Calculated properties

Formula	Space group	Case	experimental value	Theory	Result
trigonal PbGeCSi	P3m1, #156	-	-	GGA-PBEsol	unit-cell parameter a 3.795 Å; lattice parameter c 6.306 Å; mass per unit volume 6.754 g cm⁻³; average nearest-neighbor distance 2.122 Å; shortest interatomic distance 1.893 Å
ThCr2Si2-type BaPd2As2	-	Ba-site Cs, 1 in 5	-	GGA-PBEsol	unit-cell parameter a 4.393 Å; lattice parameter c 11.40 Å; average distance from the dopant site to its 18 nearest neighbors 3.661 Å; volumetric strain based on volume per atom 6.233 %
trigonal ordered Ga0.75Al0.25N	P3m1, #156	N-site P (site 1 of 4), 1 in 16	-	GGA-PBEsol	unit-cell parameter a 3.206 Å; lattice parameter c 10.44 Å; average distance from the dopant site to its 4 nearest neighbors 2.181 Å; volumetric strain based on volume per atom 4.286 %
t-Te	-	-	a = 4.45, c = 5.91 Å (hexagonal (trigonal symmetry)), density 6.24 g/cm³ (hexagonal-rhombohedral, 293 K)	GGA-PBE	unit-cell parameter a 4.511 Å; lattice parameter c 5.960 Å; mass per unit volume 6.053 g cm⁻³; average nearest-neighbor distance 2.893 Å; shortest interatomic distance 2.893 Å
trigonal Se	P3_121, #152	substitutional As atom, 1 in 27	-	PBE+D3(BJ)	unit-cell parameter a 4.035 Å; lattice parameter c 5.109 Å; average distance from the dopant site to its 2 nearest neighbors 2.475 Å; volumetric strain based on volume per atom -2.115 %
monoclinic YLuSi2O7	C2, #5	O-site N (site 3 of 4), 7.14% N	-	GGA-PBE	unit-cell parameter a 6.862 Å; unit cell dimension b 8.947 Å; lattice parameter c 4.778 Å; average distance from the dopant site to its 2 nearest neighbors 1.714 Å; volumetric strain based on volume per atom 0.782 %
Hf3ZrSe8	P2/m	P substituting for Se (site 2 of 4), 1 in 16	-	r²SCAN+D3(BJ)	unit-cell parameter a 6.120 Å; unit cell dimension b 3.744 Å; lattice parameter c 12.96 Å; average distance from the dopant site to its 3 nearest neighbors 2.525 Å; volumetric strain based on volume per atom -1.899 %
trigonal zirconium telluride ZrTe2	P-3m1, #164	Zr-site Ta, under +1.5% of biaxial strain in the (0001) plane, 11.1% Ta	-	PBE+D3(BJ)	unit-cell parameter a 3.934 Å; lattice parameter c 6.451 Å; average distance from the dopant site to its 6 nearest neighbors 2.825 Å; volumetric strain based on volume per atom -0.249 %
monoclinic cesium scandium gold telluride CsSc3Au2Te6	C2/m, #12	-	-	DFT-LDA	unit-cell parameter a 17.29 Å; unit cell dimension b 4.146 Å; lattice parameter c 10.33 Å; mass per unit volume 6.855 g cm⁻³; average nearest-neighbor distance 2.855 Å; ∠(a, c) of the conventional cell 110.9 °
orthorhombic CoPtGeSi	Pmc2_1, #26	-	-	r2SCAN meta-GGA	unit-cell parameter a 3.447 Å; unit cell dimension b 6.067 Å; lattice parameter c 5.327 Å; mass per unit volume 10.57 g cm⁻³; average nearest-neighbor distance 2.309 Å; shortest interatomic distance 2.281 Å
tetragonal Cs2AgSbCl6	I4/mmm, #139	Cl-site Br, 1 in 18	-	GGA-PBEsol	unit-cell parameter a 7.471 Å; lattice parameter c 10.65 Å; average distance from the dopant site to its 2 nearest neighbors 2.752 Å; volumetric strain based on volume per atom 0.795 %
hafnium tin molybdenum sulfide HfSnMoS6	-	Sn-site In in a sheet, 1 in 4	-	GGA-PBEsol	unit-cell parameter a 6.222 Å; out-of-plane distance between the outermost atoms 2.894 Å; average distance from the dopant site to its 6 nearest neighbors 2.614 Å; areal strain based on area per atom -0.469 %